Crystal; System; Method; Remark; Result
pristine TiN(100); "tricarbonyl(trimethylenemethane)ruthenium adsorbed on a full inhibitor layer of 1,2-ethanedithiol (bound by ethanedithiol → C2H5S2* + ½ H2; 3.4 per nm²), 1.78 nm² supercell"; transition-state theory on r²SCAN+rVV10; "not checked against measurements; its electronic state is in doubt; the reference layer relaxed to a lower form; with estimated vibrations"; log10 of the rate constant for non-dissociative desorption in s⁻¹ at 150 °C 12.7
bare NiAl(110); "MoO2Cl2 adsorbed on a full inhibitor layer of butanethiol (bound by BuSH → C4H9S* + ½ H2; 6.5 per nm²), 0.92 nm² cell"; transition-state theory on rev-vdW-DF2//r²SCAN+rVV10; "not checked against measurements; with estimated vibrations"; log10 of the rate constant for non-dissociative desorption in s⁻¹ at 250 °C 12.5